the hexagonal Mg(0001)/tetragonal YSi2(001) interface, fit 2 was studied in r2SCAN+rVV10, where its ideal work of separation (W_sep) equals 1.72 J/m², its d_min (film–substrate) equals 2.59 Å and its work function difference (Mg minus YSi2) equals -0.633 eV.
the monoclinic Co2Al9(001)/tetragonal SnF4(001) interface was studied in r2SCAN+rVV10 (remark: this method failed a lab check: work of separation), where its ideal work of separation (W_sep) equals 2.37 J/m².
the orthorhombic Pd3B(010)/orthorhombic AlGaN2(100) [wurtzite (11-20)] interface was studied in r2SCAN+rVV10 (remark: this method failed a lab check: work of separation), where its ideal work of separation (W_sep) equals 2.16 J/m².
scandium aluminum oxide (Sc3AlO2) (space group #194) was studied in DFT-r2SCAN (remark: the magnetic order is undecided), where its magnetization M equals 0.09 Bohr magnetons per atom.